Calculated properties

When W on C's site in 4H-SiC (P63mc) (4H polytype, hexagonal (h) C site, charge +2, W relaxed off the site, like an interstitial beside a vacancy, no free-carrier scattering, averaged over directions) is calculated with PBEsol (partly with r2SCAN force constants) + T-matrix and Boltzmann transport (remark: the same calculation in r2SCAN missed its lab check on dopants that give free carriers; the defect's scattering is probably a little low; rough, as it's largely extrapolated to long waves; from a small supercell, whose images affect the defect strongly), the lattice thermal conductivity at 300 K (1e21 defects/cm³) is 22.8 W/(m K).

When Si(In) in rhombohedral ZnInGaO₄ (R3m) (modeled as ordered, q = +1 defects at 1E20/cm³, no phonon scattering by electrons or holes) is calculated with HSE06 (partly with r2SCAN force constants) + T-matrix and Boltzmann transport (remark: the same calculation in r2SCAN missed its lab check on dopants that give free carriers; the defect's scattering is probably a little low; the real, disordered material conducts heat much less well), the lattice thermal conductivity at 300 K (along c) is 16.4 W/(m K).

We ran HSE06 (partly with r2SCAN force constants) + T-matrix and Boltzmann transport on Ca(C) in cubic C (Fd-3m) (1 × 10²⁰ neutral defects per cubic centimeter) (remark: the same calculation in r2SCAN missed its lab check; rough, as its electronic state depends on the k-points) and found that its lattice thermal conductivity at 300 K (free paths limited by boundaries to 20 nm) is 59.6 W/(m K), its lattice thermal conductivity at 300 K (free paths limited by boundaries to 100 nm) is 146 W/(m K) and its lattice thermal conductivity at 300 K (free paths limited by boundaries to 1000 nm) is 257 W/(m K).